DFT results

rev-vdW-DF2+SOC run on neptunyl fluoride (#166), 2D slab, 1L finished: highest spin magnetic moment among all atomic sites = 0.849 μ_B, maximum on-site orbital magnetic moment (absolute value) = 2.247 μ_B
r2SCAN run on Ti2AgAu3Ga2 (#99) finished: D_calc = 11.47 g/cm³, mean distance to the closest neighbouring atom = 2.804 Å, unit-cell parameter a = 4.292 Å, c-axis lattice parameter = 7.341 Å, average distance between Au and its 12 nearest neighbours = 2.892 Å, average distance between Ag and its 12 nearest neighbours = 2.902 Å
PET-OMAD-S (machine-learned potential) run on Ru5RhPt2 (P3m1), (11-20) surface, 5.4 Å film finished: γ_surf = 3.1 J m⁻²
HSEsol run on Ag8Zn2Ga (#12), (001) surface, film thickness 12.2 Å finished: electron work function = 4.1 eV